{"formula": "Sr₂HfTiO₆", "sg": "Pmm2, no. 25", "case": "(001) plane strained biaxially by -1.5%", "xc": "DFT (PBEsol)", "volume [Å³/atom]": 12.7}
{"formula": "Al₅P₄Bi", "sg": "I4̄, no. 82", "xc": "revPBE+D3", "remark": "without LO-TO splitting", "highest Γ-point phonon frequency [cm⁻¹]": 433}